ZrO<sub>2</sub> in the amorphous state, one N2 molecule, guest in the most stable position of one cell, its centre 0.74 Å from the nearest atom of the empty glass, nearest guest–host pair N–Zr at 2.43 Å / r2SCAN on r2SCAN+rVV10 geometries (remark: not checked against measurements; a learned potential made the glass; bonds of the glass change; for the intact gas, which may also react with the glass) / solution energy (from the free gas, negative if bound) 1.97 eV
Ti (titanium) (#194), nitrogen interstitial (N<sub>i</sub>), lowest-energy site, N coordinated by 6 Ti, relative to gas-phase N<sub>2</sub> / PBEsol on rescaled r2SCAN geometries (remark: the same calculation in r2SCAN missed its lab check on heats of solution) / solution energy (without zero-point energy) -4.14 eV / solution energy (with zero-point energy from r2SCAN) -4.12 eV
WN (Pm-3m), Ni on W's site / optB86b-vdW on r2SCAN geometries (remark: not checked against measurements) / solution energy (against bulk Ni and bulk W) 2.48 eV
Cu atom inserted into amorphous Ni<sub>50</sub>Zr<sub>50</sub>, initially placed in the largest voids and relaxed, averaged over sites / PBEsol on r2SCAN geometries (remark: not checked against measurements; a learned potential made the glass) / solution energy (against bulk Cu) 0.17 eV / solution energy at the easiest hop's saddle (against bulk Cu) 0.87 eV
an extra Ti atom in amorphous Ta4N5, relaxed from the largest voids, mean over sites / PBEsol on r2SCAN geometries (remark: not checked against measurements; a learned potential made the glass) / solution energy (against bulk Ti) -2.06 eV
hydrogenated amorphous silicon carbon nitride (SiCN:H) with 21 at.% H (model composition Si<sub>46</sub>N<sub>32</sub>C<sub>26</sub>H<sub>28</sub>), one Kr atom, guest in the most stable position of one cell, its centre 2.22 Å from the nearest atom of the empty glass, nearest guest–host pair Kr–H at 2.28 Å / rev-vdW-DF2 on r2SCAN+rVV10 geometries (remark: not checked against measurements; the glass is a bond-switching model) / solution energy (from the free gas, negative if bound) 0.43 eV
Li atom inserted into amorphous Ta<sub>2</sub>N, initially placed in the largest voids and relaxed, averaged over sites / PBEsol on r2SCAN geometries (remark: not checked against measurements; a learned potential made the glass; the glass settled further at some sites) / solution energy (against bulk Li) -0.29 eV
hydrogenated amorphous silicon carbonitride (SiCN:H) with 39% H (modelled as Si36N22C28H54), one He atom, at one cell's lowest site, centred 2.29 Å from the nearest atom of the undisturbed glass, closest contact He to H 2.30 Å / PBE0-D3(BJ) on r2SCAN+rVV10 geometries (remark: not checked against measurements; the glass is a bond-switching model) / solution energy (from the free gas, negative if bound) -0.04 eV
Pd atom inserted into amorphous TaN, initially placed in the largest voids and relaxed, averaged over sites / RPBE on r2SCAN geometries (remark: not checked against measurements; a learned potential made the glass; the glass settled further at some sites) / solution energy (against bulk Pd) 0.59 eV
Cu atom inserted into amorphous Y<sub>2</sub>Si<sub>2</sub>O<sub>7</sub>, total cell charge 0, mean over cells of the lowest-energy site / r2SCAN meta-GGA (remark: not checked against measurements; a learned potential made the glass) / solution energy (against bulk Cu) 2.82 eV / solution energy (against a free Cu atom) -1.07 eV
interstitial Ga solute atom in hydrogenated amorphous silicon carbonitride SiCN:H (21% H), charge state +3, E<sub>F</sub> at midgap, averaged over the lowest-energy site of each cell / DD-PBE0 on r2SCAN geometries (remark: not checked against measurements; the glass is a bond-switching model; the guest binds to a flaw of the glass in some cells; the glass settled further in some cells) / solution energy (against a free Ga atom) -0.34 eV
CoSi<sub>2</sub> (cobalt disilicide) (#225), ruthenium atom occupying a cobalt lattice site (RuCo) / PBEsol on r2SCAN geometries (remark: not checked against measurements) / solution energy (against bulk Ru and bulk Co) 1.01 eV
Pd (palladium) (#225), nitrogen interstitial (N<sub>i</sub>), most stable site without zero-point energy, N next to 4 Pd, N taken from N2 gas / r2SCAN meta-GGA (remark: this method missed its lab check on heats of solution; run without spin, though r2SCAN would give the crystal moments) / solution energy (without zero-point energy) 1.28 eV
Y<sub>2</sub>O<sub>3</sub> in the amorphous state, one H2O molecule, guest in the most stable position of one cell, its centre 2.21 Å from the nearest atom of the empty glass, nearest guest–host pair H–O at 1.43 Å / rev-vdW-DF2 on r2SCAN+rVV10 geometries (remark: not checked against measurements; a learned potential made the glass; for the intact gas, which may also react with the glass) / solution energy (from the free gas, negative if bound) -0.96 eV
Ta<sub>2</sub>N (tantalum heminitride) (#162), manganese atom occupying a nitrogen lattice site (MnN), lowest-energy inequivalent site / RPBE on r2SCAN geometries (remark: not checked against measurements) / solution energy (against bulk Mn and N2) 6.01 eV
one Ge interstitial in FSG (SiOF) with 7% F, charge state +1, E<sub>F</sub> at midgap, averaged over the lowest-energy site of each cell / DD-PBE0 on r2SCAN geometries (remark: not checked against measurements; the glass is a bond-switching model) / solution energy (against a free Ge atom) -1.23 eV
TaC (tantalum(IV) carbide) (#225), silicon atom occupying a tantalum lattice site (SiTa), element-rich limits at μ<sub>i</sub> = μ<sub>i</sub>(pure element) or where a vacancy formation energy reaches zero, other compounds neglected / r2SCAN meta-GGA (remark: not checked against measurements) / solution energy (Ta-rich, Si from bulk Si) 2.73 eV / solution energy (C-rich, Si from bulk Si) 2.10 eV
Si atom inserted into amorphous Ru<sub>37</sub>Ta<sub>37</sub>N<sub>26</sub>, initially placed in the largest voids and relaxed, averaged over sites / r2SCAN meta-GGA (remark: not checked against measurements; a learned potential made the glass) / solution energy (against bulk Si) 0.57 eV
a-SiO<sub>2</sub> with a low mass density, one triplet O2 molecule, deepest energy well in a single cell, centered 3.15 Å from the closest atom of the undisturbed matrix, with a closest O–O contact of 3.11 Å / r2SCAN+rVV10 (remark: not checked against measurements; the glass is a bond-switching model; the search can miss sites where the gas takes an electron or reacts) / solution energy (from the free gas, negative if bound) -0.29 eV / zero-point correction to the solution energy 0.02 eV
RuSi (ruthenium monosilicide) (#221), boron interstitial (B<sub>i</sub>), most favorable position, B surrounded by 2 Si and 4 Ru atoms, supplied by B<sub>2</sub>H<sub>6</sub> decomposition with H<sub>2</sub> evolution / RPBE on rescaled r2SCAN geometries (remark: not checked against measurements) / solution energy (without zero-point energy) 2.63 eV / solution energy (with zero-point energy from r2SCAN) 2.33 eV
hydrogenated amorphous silicon carbide (SiC:H) with 42% H (modelled as Si40C44H60), one Ar atom, at one cell's lowest site, centred 2.3 Å from the nearest atom of the undisturbed glass, closest contact Ar to H 2.39 Å / r2SCAN+rVV10 (remark: not checked against measurements; the glass is a bond-switching model) / solution energy (from the free gas, negative if bound) 0.06 eV / zero-point correction to the solution energy 0.02 eV
Cu atom inserted into amorphous Zr<sub>2</sub>Al<sub>2</sub>O<sub>7</sub>, total cell charge 0, mean over cells of the lowest-energy site / HSE06 on r2SCAN geometries (remark: not checked against measurements; a learned potential made the glass; charge or spin leaves the guest in some cells; the glass settled further in some cells) / solution energy (against a free Cu atom) -0.78 eV
CuAl<sub>2</sub> (copper dialuminide) (#140), chromium atom occupying an aluminum lattice site (CrAl), element-rich limits at μ<sub>i</sub> = μ<sub>i</sub>(pure element) or where a vacancy formation energy reaches zero, other compounds neglected / PBEsol on r2SCAN geometries (remark: not checked against measurements) / solution energy (Cu-rich, Cr from bulk Cr) 0.88 eV / solution energy (Al-rich, Cr from bulk Cr) 1.14 eV
Ni<sub>2</sub>Al<sub>3</sub> (#164), C at a vacancy trap on the Al sublattice, the lowest of the inequivalent Al sites, C next to 4 Ni and 1 Al, including the vacancy's formation, C taken from diamond, removed Al referred to the pure element / PBEsol on rescaled r2SCAN geometries (remark: not checked against measurements) / solution energy (without zero-point energy) 4.32 eV
an extra Sb atom in organosilicate glass (SiCOH) with two methyl groups to three Si, charge 0, mean over cells' lowest sites / PBEsol on r2SCAN geometries (remark: not checked against measurements; the glass is a bond-switching model) / solution energy (against bulk Sb) 2.36 eV / solution energy (against a free Sb atom) -0.74 eV
TiB<sub>2</sub> (titanium diboride) (#191), nickel atom occupying a titanium lattice site (NiTi), element-rich limits at μ<sub>i</sub> = μ<sub>i</sub>(pure element) or where a vacancy formation energy reaches zero, other compounds neglected / optB86b-vdW on r2SCAN geometries (remark: not checked against measurements; may not be converged with the cell's size) / solution energy (Ti-rich, Ni from bulk Ni) 4.58 eV / solution energy (B-rich, Ni from bulk Ni) 1.29 eV
NbC (Fm-3m), H trapped at a vacancy of C, H next to 6 Nb, including the vacancy's formation, H taken from H2 gas, removed C referred to the pure element / RPBE on rescaled r2SCAN geometries (remark: not checked against measurements; the defect's cell may have distorted, which slightly raises its energy) / solution energy (without zero-point energy) 0.14 eV / solution energy (with zero-point energy from r2SCAN) 0.12 eV
TiSi<sub>2</sub> (titanium disilicide) (#70), hydrogen interstitial (H<sub>i</sub>), energetically preferred site, H with 2 Si and 2 Ti neighbors, referenced to H<sub>2</sub> gas / r2SCAN meta-GGA (remark: not checked against measurements) / solution energy (without zero-point energy) 0.54 eV / solution energy (with zero-point energy) 0.61 eV
Ti<sub>3</sub>SiC<sub>2</sub> (titanium carbosilicide) (#194), cobalt atom occupying a titanium lattice site (CoTi), lowest-energy inequivalent site / r2SCAN meta-GGA (remark: not checked against measurements) / solution energy (against bulk Co and bulk Ti) 2.98 eV
Ta<sub>5</sub>N<sub>6</sub> (#193), aluminum interstitial (Al<sub>i</sub>) / optB86b-vdW on r2SCAN geometries (remark: not checked against measurements) / solution energy (against bulk Al) 0.56 eV
an extra La atom in hydrogenated amorphous carbon (a-C:H) with 36% H, charge 0, mean over cells' lowest sites / HSE06 on r2SCAN geometries (remark: not checked against measurements; the glass is a bond-switching model; the glass settled further in some cells) / solution energy (against a free La atom) -3.22 eV
porous organosilicate glass (SiCOH) with two methyl groups to three Si (modelled as Si27C18O45H54), one He atom, at one cell's lowest site, centred 2.78 Å from the nearest atom of the undisturbed glass, closest contact He to H 2.80 Å / r2SCAN on r2SCAN+rVV10 geometries (remark: not checked against measurements; the glass is a bond-switching model) / solution energy (from the free gas, negative if bound) 0.00 eV